Computed values

Q: What does r2SCAN give for SrLaO₂Br (space group No. 107)?
A: The volume is 22.7 Å³/atom.

Task: estimate the MACE-MPA-0 (machine-learned potential) result for SnMgCa₂BaSiO₈ (space group No. 143).
Answer: volume 14.0 Å³/atom

Task: estimate the PET-OMat-S (machine-learned potential) result for In₃Cu₃Pd₄Ni₂ (space group No. 156).
Answer: volume 15.1 Å³/atom

Task: estimate the mBEEF result for Sc₂LaMg₃ (space group No. 123).
Answer: volume 25.5 Å³/atom

Q: What does PET-OMat-S (machine-learned potential) give for Cu₇W₆ (space group No. 166)?
A: The volume is 13.5 Å³/atom.

Task: estimate the optPBE-vdW result for C₃Te₂ (space group No. 64) (pressure: 8 GPa).
Answer: volume 16.3 Å³/atom

Task: estimate the SevenNet-0+D3(BJ) (machine-learned potential) result for Zn₂Cd₃Se₅ (space group No. 44).
Answer: volume 26.2 Å³/atom

Q: What does PBEsol give for Bi₂O₂S (space group No. 58) (pressure: 1.5 GPa)?
A: The volume is 17.1 Å³/atom.